Calculated properties

Compound & Space group & Case & Theory & Remark & Result \\
\hline
corundum (Al$_{2}$O$_{3}$) & - & defect pair of a missing O atom and C on the Al site, net spin 0 μB at charge +3 and 1 μB at charge +2, in a metastable form at charge +2 & DFT (r2SCAN) & it has rearranged away from the named sites; one charge is never the lowest (negative U); an unsure charge correction; such barriers missed their lab check, and real ones can be far lower & Marcus activation energy for electron capture by the defect in charge state +3 0.79 eV; hole capture barrier E$_{b}$ (classical, CCD, initial charge state q = +2) 0.33 eV; Marcus barrier height for hole trapping at the defect with charge +2 0.32 eV \\
bixbyite In2O3 & Ia-3 & Ir on In's site, on the In site with 6 O neighbours at a mean 2.18 Å, net spin 2 μB at charge +2 and 1 μB at charge +1 & DFT (r2SCAN) & the host also self-traps holes; such barriers missed their lab check, and real ones can be far lower & Marcus barrier height for hole trapping at the defect with charge +1 0.00 eV \\
periclase (MgO) & - & Fe on the Mg site, net spin 4 μB at charge +2 and 5 μB at charge +1 & HISS & from an extrapolated curve; such barriers missed their lab check, and real ones can be far lower & Marcus barrier height for hole trapping at the defect with charge +1 0.20 eV \\
rutile SnO$_{2}$ & - & S on the O site, net spin 1 μB at charge +1 and 0 μB at charge 0 & DFT (r2SCAN) & one charge is never the lowest (negative U); from an extrapolated curve; such barriers missed their lab check, and real ones can be far lower & Marcus activation energy for electron capture by the defect in charge state +1 0.18 eV; hole capture barrier E$_{b}$ (classical, CCD, initial charge state q = 0) 0.04 eV; Marcus barrier height for hole trapping at the defect with charge 0 0.05 eV \\
β-Ga$_{2}$O$_{3}$ & C2/m & defect pair of a missing Ga atom and S on the O site, on the Ga site with 4 O neighbours at a mean 1.84 Å and the O site with 3 Ga neighbours at a mean 1.87 Å, net spin 0 μB at charge +1 and 1 μB at charge 0 & DD-r2SCAN & one charge is never the lowest (negative U); the same atoms are lower as another defect; a lower electronic state was found; it has rearranged away from the named sites; the host also self-traps holes; from an extrapolated curve; such barriers missed their lab check, and real ones can be far lower & Marcus barrier height for hole trapping at the defect with charge 0 0.19 eV \\
hexagonal La2O3 & P-3m1 & interstitial O, net spin 0 μB at charge +2 and 1 μB at charge +1, in a metastable form at charge +1 & DFT (r2SCAN) & one charge is never the lowest (negative U); one vibration describes it poorly; from an extrapolated curve; such barriers missed their lab check, and real ones can be far lower & Marcus activation energy for electron capture by the defect in charge state +2 0.10 eV \\
h-BN & - & H in an interstitial position, net spin 1 μB at charge 0 and 0 μB at charge -1 & DD-r2SCAN & one charge is never the lowest (negative U); the carrier moves to other atoms on the way, and a lower barrier may exist; such barriers missed their lab check, and real ones can be far lower & Marcus barrier height for hole trapping at the defect with charge -1 0.86 eV \\
2H-MoS2 & P63/mmc & Re on Mo's site, net spin 0 μB at charge +1 and 1 μB at charge 0 & DD-r2SCAN & the carrier changes its orbital on the way; such barriers missed their lab check, and real ones can be far lower & Marcus activation energy for electron capture by the defect in charge state +1 0.06 eV; hole capture barrier E$_{b}$ (classical, CCD, initial charge state q = 0) 0.51 eV; Marcus barrier height for hole trapping at the defect with charge 0 0.85 eV \\
diamond cubic Si & Fd$\bar{3}$m & defect pair of Cr in an interstitial position and an In substitutional, net spin 4 μB at charge +1 and 5 μB at charge 0 & DD-r2SCAN & the carrier changes its orbital on the way; such barriers missed their lab check, and real ones can be far lower & Marcus activation energy for electron capture by the defect in charge state +1 1.64 eV; Marcus barrier height for hole trapping at the defect with charge 0 0.18 eV \\
HfZrO4 & Pc & F on O's site next to interstitial H, on the O site with 1 Hf + 2 Zr neighbours at a mean 2.11 Å, net spin 1 μB at charge -1 and 0 μB at charge -2 & DD-r2SCAN & one charge is never the lowest (negative U); one vibration describes it poorly; the host also self-traps holes; from an extrapolated curve; such barriers missed their lab check, and real ones can be far lower & Marcus barrier height for hole trapping at the defect with charge -2 1.79 eV \\
4H-SiC & P63mc & S on C's site next to interstitial C, on the hexagonal site of C, net spin 1 μB at charge +1 and 0 μB at charge 0, in a metastable form at charge 0 & DD-r2SCAN & such barriers missed their lab check, and real ones can be far lower & Marcus barrier height for hole trapping at the defect with charge 0 0.68 eV \\
zinc-blende AlAs & F-43m & vacancy of Al, net spin 2 μB at charge -1 and 1 μB at charge -2 & HISS & the spin is unsure; such barriers missed their lab check, and real ones can be far lower & Marcus activation energy for electron capture by the defect in charge state -1 0.36 eV; Marcus barrier height for hole trapping at the defect with charge -2 0.59 eV \\
zinc-blende CdTe & F-43m & vacancy of Cd, net spin 1 μB at charge -1 and 0 μB at charge -2 & DFT (r2SCAN) & one charge is never the lowest (negative U); such barriers missed their lab check, and real ones can be far lower & Marcus activation energy for electron capture by the defect in charge state -1 2.08 eV; Marcus barrier height for hole trapping at the defect with charge -2 0.21 eV \\
wurtzite AlN & P63mc & Ta on Al's site, net spin 1 μB at charge +1 and 2 μB at charge 0 & hybrid DFT (HSE06) & such barriers missed their lab check, and real ones can be far lower & Marcus activation energy for electron capture by the defect in charge state +1 0.20 eV \\
monoclinic InGaZnO$_{4}$ & P2/m & defect pair of a missing In atom and Mg on the Zn site, with its cations ordered, on the In site with 6 O neighbours at a mean 2.19 Å, net spin 2 μB at charge -1 and 1 μB at charge -2 & DD-r2SCAN & the same atoms are lower as another defect; such barriers missed their lab check, and real ones can be far lower & Marcus activation energy for electron capture by the defect in charge state -1 0.14 eV; Marcus barrier height for hole trapping at the defect with charge -2 0.12 eV \\
wurtzite ZnO & - & As on the O site, net spin 1 μB at charge +4 and 0 μB at charge +3 & DD-r2SCAN & it has rearranged away from the named sites; one charge is never the lowest (negative U); the same atoms are lower as another defect; an unsure charge correction; such barriers missed their lab check, and real ones can be far lower & Marcus activation energy for electron capture by the defect in charge state +4 0.54 eV; hole capture barrier E$_{b}$ (classical, CCD, initial charge state q = +3) 0.00 eV; Marcus barrier height for hole trapping at the defect with charge +3 0.00 eV \\